Task: estimate the DFT (r2SCAN) result for rhombohedral Al3Cu (space group R-3m, #166).
Answer: unit-cell edge length a 2.798 angstrom, cell parameter along the c axis 51.93 angstrom, density 4.090 g/cm3, mean nearest-neighbour (NN) spacing 2.660 angstrom and shortest nearest-neighbor distance 2.574 angstrom

Task: estimate the MACE-MPA-0 (machine-learned potential) result for a substitutional palladium impurity at the germanium site in cubic Fe13Ge3 (space group Pm-3m, #221) (1 in 6).
Answer: substitution energy 1.00 eV